Task: estimate the HSE06-D3(BJ)//r2SCAN+rVV10 result for a neutral Ge atom on Ga's site in N-adatom 2×2 surface of GaN(0001), covered with H (cell cross-section 1.05 nm² parallel to the surface) (remark: r2SCAN+rVV10 missed its lab check; the polar slab has an unscreened field).
Answer: segregation energy from the fifth atomic layer to the top atomic layer (a covered site) (negative if favourable) -0.62 eV, segregation energy from the fifth atomic layer to the top atomic layer (a site that bears an adatom) (negative if favourable) -0.68 eV and segregation energy E_seg in the third atomic layer relative to the fifth (negative if favourable) -0.30 eV